| Compound | System | Method | Remark | Lattice thermal conductivity κ_L at room temperature for a boundary mean free path of 20 nm [W m⁻¹ K⁻¹] | Lattice thermal conductivity κ_L at room temperature for a boundary mean free path of 100 nm [W m⁻¹ K⁻¹] | Lattice thermal conductivity κ_L at room temperature for a boundary mean free path of 1000 nm [W m⁻¹ K⁻¹] |
|---|---|---|---|---|---|---|
| β-silicon carbide | Sn-for-C substitution, neutral, 1e20 defects/cm³ | HSE06 (partly with r2SCAN force constants) + T-matrix and Boltzmann transport | the same calculation in r2SCAN missed its lab check; may not be converged in the phonon mesh | 28.8 | 60.4 | 93.7 |